When IrCuTe$_{4}$ (P2/m) is calculated with r2SCAN+rVV10, the G-modulus is 32 GPa and the Young's modulus is 84 GPa.